Calculated properties

HSE06 run on gallium aluminum antimonide GaAlSb₂ [P4̄m2], point defect Cu_Al, ordered alloy (remark: this method missed its lab check) finished: maximum stable charge state = 0.00 e, lower end of the stable charge-state range = -2 e
binary-encounter-Bethe (BEB) theory on G0W0 levels//ωB97X-D3(BJ) run on gaseous Zr(OMe)4(OMe2), name: (dimethyl ether)tetramethoxozirconium (remark: not checked against measurements) finished: maximum total EI cross section = 33.2 Å², E(σ_max) for electron-impact ionization = 80 eV